First-principles data

Within PET-OMat-S (machine-learned potential), Ba₂Cu₂In [Immm, #71] (remark: doubtful: it relaxed to a cell whose proportions differ from the given one's by over 8%; without LO-TO splitting) is found to have a highest-frequency Γ mode without LO–TO splitting of 117 cm⁻¹.
Within r2SCAN+D3(BJ), Ag4Br2I3Cl3 [Cm] is found to have a N(E) within ~0.4 eV of E_F of 0.599 states/eV per atom, a highest Gamma-point phonon wavenumber of the calculated cell of 239.6 cm⁻¹ and a mixing energy relative to Ag₂BrCl₃ and Ag₂BrI₃ in the Pm structure of -4.824 meV per atom.
Within r²SCAN, BaAgSn [C2, #5] is found to have an average volume per atom of 30.2 Å³/atom.
Within LDA, MgCdO2 [R3m] (at 8 GPa) (remark: doubtful) is found to have a total (electronic + ionic) dielectric constant of 7.8.
Within r2SCAN+D3(BJ), beta-gallium monosulfide ([1-100], [0001] shear strain component = +1.2%) is found to have a total energy per atom referenced to zero strain of 0.093 meV per atom and a τ_shear of 0.114 GPa.
Co₂PdPtNi₈ [C2/m, #12] was studied in PET-OMat-S (machine-learned potential), where its B_0 equals 185 GPa.
Within DD-RSH-CAM, ScInN₂ [Pmmn, #59] (at p = 6 GPa) is found to have a calculated band gap E_g of 3.05 eV.
NbRu₂ [P-6m2, #187] was studied in PBEsol, where its average volume per atom equals 14.7 Å³/atom.
RhB [I41md] was studied in r²SCAN, where its basal-plane resistivity scaling figure of merit (ρ_0λ) equals 18.54 10⁻¹⁶ Ω m² and its c-axis resistivity scaling figure of merit (ρ_0λ) equals 18.80 10⁻¹⁶ Ω m².
MgScNO [P4/mmm, #123] ([001] axis strained uniaxially by +1.2%) was studied in r²SCAN, where its average volume per atom equals 10.7 Å³/atom.
Within PBEsol, Sc₃S₂ [R-3m, #166] (+2.4% uniaxial deformation along [0001], cell otherwise fixed) is found to have a c-axis resistivity scaling figure of merit (ρ_0λ) of 16.16 10⁻¹⁶ Ω m², a total energy per atom referenced to zero strain of 5.151 meV per atom and a σ_uniaxial (tensile > 0) of 3.564 GPa.
PtPbAsO₆ [P312, #149] was studied in HSE03, where its average volume per atom equals 12.3 Å³/atom.
Within PBEsol, LiHfPtTl [F-43m] (remark: without LO-TO splitting) is found to have a highest-frequency Γ mode without LO–TO splitting of 359 cm⁻¹.
MgRh2In [P4/mmm] was studied in PBEsol, where its bulk resistivity at room temperature equals 4.3 μΩ cm.
CdHgBe5S7 [R3m] was studied in PBEsol, where its average volume per atom equals 16.8 Å³/atom.
Within HSE06, MoPdNi2Ge2 [P4mm] (-1.5% uniaxial strain along [001], other dimensions held) is found to have a N(E) within ~0.2 eV of E_F of 0.480 states/eV per atom, a total energy per atom referenced to zero strain of 2.995 meV per atom and a σ_uniaxial (tensile > 0) of -4.922 GPa.